DFT results

Ge2Pd3Pt2V3 (P3m1, #156) was studied in PBEsol, where its density of electronic states g(E) within roughly 0.2 eV on either side of the Fermi level equals 1.071 states/eV per atom, its spin polarization P close to the Fermi level equals 18.80 % and its largest single-site spin moment (m_max) equals 1.387 μB.
A7 antimony (under 2 GPa) was studied in LDA (remark: doubtful), where its density of electronic states g(E) within roughly 0.2 eV on either side of the Fermi level equals 0.078 states/eV per atom.
Within r2SCAN, Heusler Ag2InLi (under uniaxial strain of +2% in the [111] direction, other dimensions fixed) is found to have a density of electronic states g(E) within roughly 0.2 eV on either side of the Fermi level of 0.271 states/eV per atom, a Fermi-surface average of vF of 12.76 10⁵ m/s, an energy relative to the unstrained structure of 2.440 meV atom⁻¹ and a uniaxial tensile stress (negative in compression) of 2.412 GPa.
Within PW91, PbSnPF (Amm2) (at 2 GPa) is found to have a density of electronic states g(E) within roughly 0.2 eV on either side of the Fermi level of 0.246 states/eV per atom and a Fermi-surface average of vF of 5.615 10⁵ m/s.
N2NbZr (P-6m2, #187) was studied in PBE, where its density of electronic states g(E) within roughly 0.2 eV on either side of the Fermi level equals 0.393 states/eV per atom and its Fermi-surface average of vF equals 4.154 10⁵ m/s.
CGe5Si2 (P3m1, #156) (under uniaxial strain of +3% in the [11-20] direction) was studied in TPSS, where its density of electronic states g(E) within roughly 0.2 eV on either side of the Fermi level equals 0.074 states/eV per atom.
InGa (Pm-3m) was studied in RPBE, where its density of electronic states g(E) within roughly 0.2 eV on either side of the Fermi level equals 0.439 states/eV per atom and its Fermi-surface average of vF equals 13.46 10⁵ m/s.
ZrTi3Si4 (Pm) (+1.8% shear strain between [100] and [010]) was studied in PBE, where its density of electronic states g(E) within roughly 0.2 eV on either side of the Fermi level equals 0.320 states/eV per atom, its energy relative to the unstrained structure equals 1.381 meV atom⁻¹ and its shear stress equals 1.560 GPa.
TiAl (P-6m2) was studied in PBEsol, where its density of electronic states g(E) within roughly 0.2 eV on either side of the Fermi level equals 1.214 states/eV per atom and its Fermi-surface average of vF equals 3.001 10⁵ m/s.
Within PBE, C54 TiSi2 (Fddd) is found to have a density of electronic states g(E) within roughly 0.2 eV on either side of the Fermi level of 0.357 states/eV per atom.
Within LDA, AsFe2Li2P (P4mm, #99) (under uniaxial strain of -2.25% in the [001] direction) is found to have a density of electronic states g(E) within roughly 0.2 eV on either side of the Fermi level of 0.555 states/eV per atom.
CoNiPt2 (Pmmm, #47) (+3% biaxial strain parallel to (100)) was studied in revPBE, where its density of electronic states g(E) within roughly 0.2 eV on either side of the Fermi level equals 1.151 states/eV per atom, its Fermi-surface average of vF equals 3.146 10⁵ m/s, its spin polarization P close to the Fermi level equals -60.38 % and its largest single-site spin moment (m_max) equals 1.977 μB.
AgAl2Cu (Pmm2, #25) (under uniaxial strain of +1.5% in the [001] direction) was studied in PBE, where its density of electronic states g(E) within roughly 0.2 eV on either side of the Fermi level equals 0.266 states/eV per atom, its Fermi-surface average of vF equals 8.289 10⁵ m/s, its energy relative to the unstrained structure equals 0.766 meV atom⁻¹ and its uniaxial tensile stress (negative in compression) equals 1.196 GPa.
S2Se2WZr (P3m1, #156) was studied in rev-vdW-DF2 (remark: doubtful), where its density of electronic states g(E) within roughly 0.2 eV on either side of the Fermi level equals 0.194 states/eV per atom.
As2B3N2Sb (P3m1, #156) was studied in AM05, where its density of electronic states g(E) within roughly 0.2 eV on either side of the Fermi level equals 0.157 states/eV per atom.
Within PBE, Mo2N (dimolybdenum nitride) (R-3m, #166) (with the lattice vectors of Ti2N) is found to have a density of electronic states g(E) within roughly 0.2 eV on either side of the Fermi level of 0.627 states/eV per atom and a Fermi-surface average of vF of 4.652 10⁵ m/s.